Simulation summary

Task: estimate the HSE06 on r2SCAN geometries result for an H atom (of a hydroxyl; nearest O at 0.979 and 1.90 Å; its O has Zn at 1.96 Å (which has 4 O), In at 2.18 Å (6 O)) at interstitial H (charge +1; as a hydroxyl; nearest metals Zn at 2.4 Å, Zn at 2.5 Å, In at 2.6 Å, Zn at 2.6 Å and Zn at 3.0 Å) in indium zinc oxide (amorphous, 2 In per 1 Zn) (remark: such values missed their lab check, which had only other elements; a learned potential made the glass).
Answer: ²H QCC (C_Q) 0.252 MHz and quadrupolar asymmetry parameter ηQ 0.04

Task: estimate the HSE06 hybrid DFT result for As on Se's site in zinc-blende ZnSe (F-43m) (net spin 0 μB at charge +1 and 1 μB at charge 0).
Answer: ΔQ in the one-dimensional configuration coordinate diagram (+1/0) 12.83 amu^½ Å and maximum atomic displacement between charge states +1 and 0 0.77 Å

Q: What does transition-state theory with Eckart tunneling on PW6B95-D3(BJ)//ωB97X-D3(BJ) give for Sn(CH3)4 + GeH4 → SnH(CH3)3 + GeH3CH3 (gas-phase ligand exchange) (remark: not checked against measurements)?
A: The log10 of the high-pressure-limit rate constant (cm³ molecule⁻¹ s⁻¹) at 100 °C is -51.4, the log10 of the high-pressure-limit rate constant (cm³ molecule⁻¹ s⁻¹) at 200 °C is -43.2, the log10 of the high-pressure-limit rate constant (cm³ molecule⁻¹ s⁻¹) at 300 °C is -37.8 and the log10 of the high-pressure-limit rate constant (cm³ molecule⁻¹ s⁻¹) at 400 °C is -34.0.

Task: estimate the HISS result for V_Ga near the interface of an Al2O3 layer on the As-terminated In0.5Ga0.5As(001) surface (interface 1, upper (001) surface of In0.5Ga0.5As, As-terminated, adjoining Al2O3: site 8.3 Å within In0.5Ga0.5As, bonded to 4 As) (remark: one site in one model; the defect moves or rebonds away from this site; not converged with the cell's size; the same calculation in HSE06 missed its lab check).
Answer: ε(+1/-3) − E_VBM, In0.5Ga0.5As 0.74 eV